With DD-PBE0 on HSE06 geometries, we obtain for substitutional germanium on the gallium site adjacent to the oxygen self-interstitial in monoclinic Ga2O3 (charge 0, spin 1/2, on the Ga site with 4 O at a mean 1.84 Å, about C1 symmetry, nucleus: Ga with 6 O at 1.93 to 2.07 Å, 2.89 Å from the atom with the most spin) (remark: this charge is never the stable one) a ⁶⁹Ga quadrupolar coupling constant C_Q of -12.1 MHz and an integrated spin magnetization in the atom's Voronoi volume of -0.004 electrons. With hybrid DFT (HSE06), we obtain for substitutional arsenic on the nitrogen site adjacent to substitutional iron on the gallium site in α-GaN (charge +2, spin 5/2, about Cs symmetry, nucleus: Ga with 3 N at 1.89 to 1.90 Å and 1 As at 2.42 Å, 4.0 Å from the atom with the most spin, mean of 2 alike) (remark: a state with opposed spins is lower; not HSE06's ground state) a ⁶⁹Ga quadrupolar coupling constant C_Q of 51.1 MHz, an asymmetry of the EFG tensor of 0.16, an integrated spin magnetization in the atom's Voronoi volume of 0.038 electrons, an atomic s spin population ρ_s (PAW sphere) of -0.004 electrons, a p-projected spin magnetization within the atom's PAW sphere of 0.020 electrons and a d-orbital spin population in the atom's PAW sphere of 0.013 electrons.